Computed values

r²SCAN predicts that BeC₄Ti₂V₂ in P3m1, No. 156 has a mean atomic volume of 9.1 Å³/atom.